First-principles data

r²SCAN on r²SCAN+rVV10 geometries gives a free-standing (001) film of 6 cation layers cut from polar orthorhombic (Pca21) ZrO2 (polar axis c, 1×2 cell, with 2 × (OH⁻ added on the positive face and H⁺ added on the negative face), doped with 2 In for Zr and 1 O vacancy per 53 Å² cell, dopants in the outermost cation layer at the polarization's negative face) (remark: not checked against measurements) a doping energy per In atom, bixbyite In2O3 source and m-ZrO2 sink of -0.100 eV per In.